Computed values

Task: estimate the HSE06 result for Ba3ZrNb2O9 [P63/mmc].
Answer: E_form -3.1 eV/atom

Q: What does r²SCAN give for Mg2Ti5C3 [R-3m]?
A: The E_form is -0.6 eV/atom.

Q: What does r²SCAN+D4 give for La₂ZnO₄ [Pnma, #62]?
A: The E_form is -3.1 eV/atom.

Task: estimate the r²SCAN result for ZrTa2Pd9 [I4/mmm].
Answer: E_form -0.6 eV/atom

Q: What does HSE06 give for ErAlGeO₅ [Pbam, #55]?
A: The E_form is -2.9 eV/atom.

Task: estimate the r²SCAN result for Zr₂N [Pmmn, #59].
Answer: E_form -1.3 eV/atom

Task: estimate the r²SCAN result for open-framework elemental silicon (Si24).
Answer: E_form 0.1 eV/atom

Task: estimate the r²SCAN+rVV10 result for PbLaO₂Cl [I4mm, #107].
Answer: E_form -2.6 eV/atom

Q: What does r²SCAN give for TmFeAl [Amm2]?
A: The E_form is -0.3 eV/atom.

Task: estimate the r²SCANh result for Cu₁₆AsP₁₅N₃₂ [I4̄, #82].
Answer: E_form -0.3 eV/atom

Task: estimate the r²SCAN+rVV10 result for Ba₇Pt₅ [C2/m, #12].
Answer: E_form -0.7 eV/atom

Q: What does r²SCAN give for CdInAsS [R3m, #160]?
A: The E_form is -0.6 eV/atom.